Computed values

Crystal & Symmetry & System & Functional & Magnetic moment [μB/atom] \\
\hline
tetragonal FePt$_4$(110) slab & I4/m, No. 87 & 13.0 Å film & TASK & 1.03 \\
HfTi2Se & - & (110) film, about 10 Å thick (on the ordered crystal's own axes), with V for the outermost Ti & DFT (PBEsol) & 0.22 \\